Simulation summary

Within r2SCAN-D4//ωB97X-D3(BJ), the electron-attachment-induced fragmentation of vapor-phase GeFI2 into GeI2⁻ and neutral F (remark: not checked against measurements) is found to have a reaction threshold energy from thermochemistry at 0 K of 1.66 eV. The reaction Ru(C6H6)(chd) → RuC12H14(H)* (in which its Ru-C bond parts, with what it took from the surface in brackets; Ru(C6H6)(chd) = (benzene)(1,3-cyclohexadiene)ruthenium) on Si(100)-(2×1), with one H on each dimer atom (1.18 nm² cell) was studied in rev-vdW-DF2//r2SCAN+rVV10 (remark: r2SCAN+rVV10 missed its lab check on barriers; a lower path may exist), where its barrier height measured from the adsorbed state equals 1.31 eV and its transition-state energy relative to the separated reactants equals 0.76 eV. the reaction Mo(C6H6)2* → Mo(cyclo[CCHCHCHCHCH])(C6H6)* + H* on Si-terminated tetragonal MoSi2(112) was studied in rev-vdW-DF2 (remark: this method missed its lab check; the barrier may be too low, as DFT didn't follow the whole path; no saddle, as the path falls straight to the products), where its top of the proposed energy profile, referenced to the adsorbed reactant equals 0.47 eV and its barrier along the proposed path, relative to the gas-phase reactant equals -0.59 eV. MoOCl4 adsorbed on amorphous MoO3 with 4.1 OH/nm² (model of the native oxide on Mo) (supercell area of 1.46 nm²) was studied in transition-state theory on ωB97M-V//r2SCAN+rVV10 (remark: not checked against measurements; one patch of a glass that a learned potential made), where its E_a(molecular desorption, 250 °C) in the Arrhenius rate law equals 0.76 eV, its log10 of the rate constant for non-dissociative desorption in s⁻¹ at 150 °C equals 7.9, its log10 of the rate constant for non-dissociative desorption in s⁻¹ at 250 °C equals 9.7, its log10 of the rate constant for non-dissociative desorption in s⁻¹ at 350 °C equals 10.9 and its log10 of the rate constant for non-dissociative desorption in s⁻¹ at 450 °C equals 11.7.